Simulation summary

compound; symmetry; case; functional; remark; result
PtNiCo5Fe7; Amm2; -; PBEsol; -; "density of states within about 0.4 eV of the Fermi level 0.832 states/eV per atom; spin polarisation near the Fermi level -61.89 %; largest spin moment on one atom 2.908 μB"
Cu3SSe2; Cmcm; Cl substituting for Se, 1 in 12; PBE+D3(BJ); -; density of states within about 0.4 eV of the Fermi level 0.444 states/eV per atom
ZrTi7N4; Amm2; -; PBE; -; density of states within about 0.4 eV of the Fermi level 0.534 states/eV per atom
V6SiAs; Pm-3; -; PBE; doubtful; density of states within about 0.4 eV of the Fermi level 0.936 states/eV per atom